{"compound": "Hf3GaC (hafnium gallium carbide)", "space_group": "#63", "method": "PBEsol", "mean density of states in a window of roughly ±0.4 eV centred on E_F [states/eV per atom]": 0.566}